PET-OMat-S (machine-learned potential) predicts that BaSrPdAg (space group F-43m) has a formation enthalpy of -0.4 eV/atom. HSE06 gives SnSbAs2 (space group Cm) (remark: doubtful: it includes the strain energy of another functional's geometry) a formation enthalpy of 0.0 eV/atom. RPA@PBEsol gives Fe₂IrZn (space group P4/mmm) (remark: doubtful: it includes the strain energy of another functional's geometry) a formation enthalpy of -0.1 eV/atom. LDA predicts that SrYSi (space group I4/mmm) (remark: doubtful: it includes the strain energy of another functional's geometry) has a formation enthalpy of -0.5 eV/atom. PBEsol predicts that Ta₃Mo₅ (space group Cmmm) has a formation enthalpy of -0.2 eV/atom. HSE06 gives ordered Si₀.₃Ge₀.₇ (space group R3m) a formation enthalpy of 0.0 eV/atom. PBEsol gives Sn₄Ge₇Si (space group P3m1) a formation enthalpy of 0.1 eV/atom. PBEsol gives Ta3Rh5 (space group Cmmm) a formation enthalpy of -0.5 eV/atom. PBEsol gives Y₃O₄Br (space group P4/mmm) a formation enthalpy of -3.3 eV/atom. PBEsol predicts that Zn₄SSe₂Te (space group P4̄m2) has a formation enthalpy of -0.6 eV/atom. PBEsol gives Cu2FeCl4 (space group I-42m) a formation enthalpy of -0.5 eV/atom. HSE06 gives Au₂HPS₄ (space group P1) a formation enthalpy of -0.2 eV/atom. LDA gives InVO₄ (space group I4₁/a) a formation enthalpy of -2.3 eV/atom. r2SCAN gives AgHgInS₃ (space group Cm) a formation enthalpy of -0.5 eV/atom. revTPSS gives Cu₂MgSiSe₂Te₂ (space group Fmm2) (remark: doubtful: it includes the strain energy of another functional's geometry) a formation enthalpy of -0.3 eV/atom. PBEsol predicts that ZrPb₂CGe₂ (space group I4̄m2) has a formation enthalpy of 0.7 eV/atom. PBEsol predicts that Ba₅V₄O₁₅ (space group P3̄m1) has a formation enthalpy of -2.8 eV/atom. PBEsol gives Ti4MoWAl6 (space group C2/m) a formation enthalpy of -0.3 eV/atom. r2SCAN+rVV10 gives Ba₂GeO₄ (space group Fddd) a formation enthalpy of -2.7 eV/atom. PET-OMat-S (machine-learned potential) gives Mo3Mn (space group Cmmm) a formation enthalpy of 0.1 eV/atom. LDA gives Li2Nb2Se3O (space group P3m1) a formation enthalpy of -1.4 eV/atom. BEEF-vdW predicts that Si4GeSn3 (space group P2) has a formation enthalpy of 0.2 eV/atom. r2SCAN+SOC gives SrLaCdIn (space group F4̄3m) a formation enthalpy of -0.5 eV/atom. MACE-MPA-0+D3(BJ) (machine-learned potential) gives LiSc₂BiO₆ (space group R3) a formation enthalpy of -2.6 eV/atom.